First-principles data

CuYOSe (P4/nmm, no. 129) by PET-OMat-S (machine-learned potential) -> volume 16.6 Å³/atom
Tl2CsI3 (P-3m1, no. 164) by TM -> volume 46.4 Å³/atom
W2Ti2N3 (I4/mmm, no. 139) by DFT-r2SCAN -> volume 10.7 Å³/atom
Al4AgMg (C2/m, no. 12), under biaxial strain of +0.8% in the (001) plane by EAM (force field) -> volume 17.5 Å³/atom